Computed values

| crystal | symmetry | case | theory | remark | result |
|---|---|---|---|---|---|
| rhombohedral Ni4O8Sr | R-3m | - | DFT-r2SCAN | - | electronic density of states near the Fermi level (within about 0.4 eV) 0.497 states/eV per atom; spin polarization ratio near the Fermi energy 39.68 %; maximum local spin moment 1.462 μ_B |
| Ti2MoAu | Fm-3m | neutral Au-on-Ti antisite, 32-atom cell | DFT-HSE06 | - | electronic density of states near the Fermi level (within about 0.4 eV) 0.595 states/eV per atom |
| tetragonal Si3Y | I4/mmm | point defect Ti(Y) (17-fold site), 1 out of 8 | SOGGA | - | electronic density of states near the Fermi level (within about 0.4 eV) 0.407 states/eV per atom |
| NiCu2Al | I4/mmm | Ge substituting for Al, 20% Ge | r2SCAN+rVV10 | - | electronic density of states near the Fermi level (within about 0.4 eV) 0.406 states/eV per atom |
| trigonal SiTe | P-3m1 | point defect I(Te) (site 3 of 3), 1 out of 24 | r2SCAN+rVV10 | - | electronic density of states near the Fermi level (within about 0.4 eV) 0.174 states/eV per atom |
| ZrCuGeAs | P4/nmm | - | r2SCAN+rVV10 | - | electronic density of states near the Fermi level (within about 0.4 eV) 0.155 states/eV per atom |
| tetragonal MgSr2Zn | P4/mmm | - | DFT-HSE06 | - | electronic density of states near the Fermi level (within about 0.4 eV) 0.704 states/eV per atom; arithmetic mean of the Voigt and Reuss shear moduli 13.87 GPa; Young's modulus (Voigt–Reuss–Hill average) 34.23 GPa; elastic stiffness constant C11 35.97 GPa; elastic stiffness constant C12 12.93 GPa; elastic stiffness constant C13 16.84 GPa |
| tetragonal AuPdSc2 | P4/mmm | point defect Zr(Sc), 1 out of 16 | r2SCAN+SOC | - | electronic density of states near the Fermi level (within about 0.4 eV) 0.706 states/eV per atom |
| cubic CTi | - | point defect Cr(Ti), doped with 12.5% chromium | DFT-PBEsol | - | electronic density of states near the Fermi level (within about 0.4 eV) 0.360 states/eV per atom; spin polarization ratio near the Fermi energy 19.71 %; total magnetic moment per cell 0.780 μ_B; maximum local spin moment 0.576 μ_B |
| hexagonal Ge3La3Sc2 | P63/mcm | point defect Lu(Sc), 1 out of 8 | DFT-PBEsol | - | electronic density of states near the Fermi level (within about 0.4 eV) 1.048 states/eV per atom |
| cubic As3Pd4Ru4Sb | P-43m | - | optB86b-vdW | - | electronic density of states near the Fermi level (within about 0.4 eV) 0.576 states/eV per atom; energy relative to the composition-weighted average of RuPdSb and RuPdAs in their F-43m forms 10.21 meV per atom |
| tetragonal Ag6GaZn | P4/mmm | point defect Ge(Ga), 1 out of 4 | DFT-r2SCAN | - | electronic density of states near the Fermi level (within about 0.4 eV) 0.293 states/eV per atom |
| trigonal Ba2Fe3O9Sr | P-3m1 | - | r2SCAN+rVV10 | - | electronic density of states near the Fermi level (within about 0.4 eV) 0.158 states/eV per atom; spin polarization ratio near the Fermi energy 31.20 %; maximum local spin moment 3.404 μ_B |
| tetragonal N4TiZr3 | I4/mmm | point defect Hf(Zr) (site 1 of 2), doped with 8.33% hafnium | DFT-HSE06 | - | electronic density of states near the Fermi level (within about 0.4 eV) 0.317 states/eV per atom |
| tetragonal Mg2SiSnSr | I4mm | point defect Ge(Sn), 1 out of 5 | optB88-vdW | - | electronic density of states near the Fermi level (within about 0.4 eV) 0.287 states/eV per atom |
| cubic Cu4InTb | F-43m | point defect Pd(Cu), 1 out of 16 | DFT-PBEsol | - | electronic density of states near the Fermi level (within about 0.4 eV) 1.271 states/eV per atom; spin polarization ratio near the Fermi energy -73.90 %; total magnetic moment per cell 24.45 μ_B; maximum local spin moment 5.911 μ_B |
| tetragonal CuPt9Sn2 | P4/mmm | point defect Zn(Pt) (site 4 of 4), 1 out of 18 | DFT-PBEsol | - | electronic density of states near the Fermi level (within about 0.4 eV) 0.611 states/eV per atom |
| rhombohedral Ag5In | R3m | - | GAM | doubtful | electronic density of states near the Fermi level (within about 0.4 eV) 0.249 states/eV per atom |
| triclinic Ir7Rh3 | P-1 | - | optB88-vdW | - | electronic density of states near the Fermi level (within about 0.4 eV) 1.074 states/eV per atom |
| monoclinic CuLa6Se5 | C2/m | neutral point defect V(La) (site 2 of 2), 36-atom supercell | DFT-PBEsol | - | electronic density of states near the Fermi level (within about 0.4 eV) 0.629 states/eV per atom |
| tetragonal Al5Fe2Ti | I4/mmm | point defect Ge(Al) (13-fold site), 1 out of 20 | DFT-HSE06 | doubtful: the cells may differ in a second way, such as a distortion that only some of them made, so their differences needn't come from the stated change | electronic density of states near the Fermi level (within about 0.4 eV) 0.252 states/eV per atom; spin polarization ratio near the Fermi energy -4.62 %; total magnetic moment per cell 19.49 μ_B; maximum local spin moment 2.877 μ_B |
| ZrTi4Ir | C2/m | - | DFT-HSE06 | - | electronic density of states near the Fermi level (within about 0.4 eV) 0.614 states/eV per atom |
| cubic In7Te | Fm-3m | neutral point defect In(Te), 32-atom supercell | optPBE-vdW | - | electronic density of states near the Fermi level (within about 0.4 eV) 0.450 states/eV per atom |
| TiCrAl6 | P4/mmm | neutral Al-on-Ti antisite, 32-atom cell | DFT-PBEsol | - | electronic density of states near the Fermi level (within about 0.4 eV) 0.465 states/eV per atom; spin polarization ratio near the Fermi energy 11.37 %; total magnetic moment per cell 6.405 μ_B; maximum local spin moment 1.820 μ_B |
| FeNi7 | P4/mmm | - | TASK | - | electronic density of states near the Fermi level (within about 0.4 eV) 0.990 states/eV per atom; spin polarization ratio near the Fermi energy -74.18 %; maximum local spin moment 3.259 μ_B |
| cubic CoPtSi | F-43m | - | HSEsol | - | electronic density of states near the Fermi level (within about 0.4 eV) 0.310 states/eV per atom |
| hexagonal Al3Mg3Zn | P63/m | - | DFT-HSE06 | doubtful | electronic density of states near the Fermi level (within about 0.4 eV) 0.327 states/eV per atom |
| tetragonal Pd2Pt9Ru | P4/mmm | point defect Cu(Pt) (site 1 of 4), 1 out of 18 | DFT-r2SCAN | - | electronic density of states near the Fermi level (within about 0.4 eV) 1.296 states/eV per atom |
| monoclinic Ga5Ti5Zn2 | C2/m | point defect Ta(Ti) (next to 6 Ga, 2 Ti and 4 Zn), doped with 20% tantalum | DFT-HSE06 | - | electronic density of states near the Fermi level (within about 0.4 eV) 0.374 states/eV per atom |
| NbPt3 | I4/mmm | Pd substituting for Pt (site 1 of 2), 16.7% Pd | AM05 | - | electronic density of states near the Fermi level (within about 0.4 eV) 0.515 states/eV per atom |
| cubic AgZr3 | Pm-3n | point defect Pd(Ag), doped with 25% palladium | DFT-PBEsol | - | electronic density of states near the Fermi level (within about 0.4 eV) 1.143 states/eV per atom |
| tetragonal NbSbTa2 | P42/mmc | neutral point defect Nb(Ta), 32-atom supercell | DFT-HSE06 | - | electronic density of states near the Fermi level (within about 0.4 eV) 0.379 states/eV per atom |